Simulation summary

Ca3Y2C10 in C2/m
functional: r2SCAN meta-GGA
shear modulus: 38 GPa
Young's modulus: 98 GPa

ordered Ba₀.₅Ca₀.₅NiH₃ in Fm3̄m
functional: DFT (PBEsol)
shear modulus: 47 GPa
Young's modulus: 120 GPa

K₂O₁₁Ti₅ in C2/m
functional: r2SCAN+U
shear modulus: 32 GPa
Young's modulus: 81 GPa

Cs(OF2)(PF6) in P-1
functional: r2SCAN+rVV10
shear modulus: 5 GPa
Young's modulus: 14 GPa

AlS₃Y in Pnma
functional: r2SCAN+rVV10
shear modulus: 45 GPa
Young's modulus: 117 GPa

ordered InSe₀.₂₅S₀.₇₅ in Pm
functional: r2SCAN+rVV10
shear modulus: 21 GPa
Young's modulus: 53 GPa

AlLuMoO₆ in Pna2₁
functional: r2SCAN+U
shear modulus: 109 GPa
Young's modulus: 275 GPa

As₂MgNi₄ in P4₂/mnm
functional: r2SCAN meta-GGA
shear modulus: 42 GPa
Young's modulus: 116 GPa

AlBeF₅ in C2/c
functional: r2SCAN meta-GGA
shear modulus: 38 GPa
Young's modulus: 93 GPa

CaHf2N3 in C2/m
functional: r2SCAN meta-GGA
shear modulus: 166 GPa
Young's modulus: 396 GPa

ordered Hf₀.₅Ti₀.₅N in P4/mmm
functional: r2SCAN meta-GGA
shear modulus: 182 GPa
Young's modulus: 451 GPa

AgGaSe₄Zn₂ in I4̄2m
functional: r2SCAN meta-GGA
shear modulus: 24 GPa
Young's modulus: 63 GPa

Cu₃Zn in Pm3̄m
functional: r2SCAN meta-GGA
shear modulus: 47 GPa
Young's modulus: 128 GPa

Ca₃Lu₂O₁₂Si₃ in Ia3̄d
functional: r2SCAN meta-GGA
shear modulus: 68 GPa
Young's modulus: 175 GPa

AsGeSi in R3̄m
functional: r2SCAN+D4
shear modulus: 31 GPa
Young's modulus: 74.9 GPa

CuBeSe2 in P-4m2
functional: r2SCAN meta-GGA
shear modulus: 29 GPa
Young's modulus: 77 GPa

Mg2InN in P63/mmc
functional: r2SCAN meta-GGA
shear modulus: 23 GPa
Young's modulus: 61 GPa

CdZn3Ni4Pd2Pt2O16 in Pmm2
functional: r2SCAN+U
shear modulus: 54 GPa
Young's modulus: 148 GPa

In4AsP3 in Amm2
functional: r2SCAN+rVV10
shear modulus: 32 GPa
Young's modulus: 84 GPa

GaGeN₄P in R3
functional: r2SCAN meta-GGA
shear modulus: 97 GPa
Young's modulus: 254 GPa

TiV2O7 in C2/c
functional: r2SCAN+U
shear modulus: 83 GPa
Young's modulus: 211 GPa

pyrite-type CdSe₂
functional: r2SCAN+rVV10
shear modulus: 23 GPa
Young's modulus: 60 GPa

HgTlZn₁₀ in I4₁/amd
functional: DFT (PBEsol)
shear modulus: 33 GPa
Young's modulus: 87 GPa

Pt₂Re in P3̄m1
functional: DFT-LDA
shear modulus: 125 GPa
Young's modulus: 333 GPa